{"formula": "BiSb₃S₂Se₄", "sg": "Pm", "xc": "rVV10", "mh* (harmonic average over directions) [m₀]": 0.485, "G_Hill [GPa]": 19.82, "Hill-averaged Young's modulus [GPa]": 49.48, "maximum zone-centre vibrational frequency of the computational cell [1/cm]": 237.9, "mixing enthalpy with respect to R3m Sb₂SSe₂ and R3m Bi₂SSe₂ [meV/atom]": 1.721, "νH": 0.249}
{"formula": "intermetallic PtPd₂Au(112̄0) slab", "sg": "C2/m", "case": "4.2 Å film", "xc": "PBEsol", "electron work function [eV]": 5.15}
{"formula": "Ni8InSn2", "sg": "Immm", "case": "(001) surface, 16.4 Å film", "xc": "LDA", "electron work function [eV]": 4.93}
{"formula": "intermetallic HfMnAu₄(101) slab", "sg": "P4/mmm", "case": "9.6 Å film", "xc": "r2SCAN", "mean density of states in a window of roughly ±0.2 eV centred on EF [states/eV per atom]": 0.468, "spin polarization near the Fermi level [%]": -9.81, "largest local magnetic moment (spin contribution) [Bohr magnetons]": 4.237}